At the PBEsol on HSE06 geometries level, the Sc_Hf-Ti_Hf complex in ferroelectric orthorhombic HfO₂ (charge 0, spin 1/2, about C1 symmetry, nucleus: Ti with 7 O at 1.98 to 2.28 Å, part of the defect, 2.03 Å from the atom with the most spin) (remark: not checked against measurements; a lower, rearranged state exists; the electron may be partly the host's own) shows a quadrupole coupling eQVzz/h of ⁴⁷Ti of 23.8 MHz.